First-principles data

| compound | space group | case | method | me* [mₑ] |
|---|---|---|---|---|
| LiCr2InF8 | I422, no. 97 | +1.2% biaxial strain in the (001) plane | GGA-PBE | 0.73 |
| Cs2LiGaH4F2 | C2/m, no. 12 | - | GGA-PBEsol | 0.59 |
| Li2TaNbO6 | R-3, no. 148 | - | GGA-PBEsol | 0.60 |
| CsPbClBr2 | P4/mmm, no. 123 | -4.5% uniaxial strain along [100], other dimensions held | GGA-PBE | 0.22 |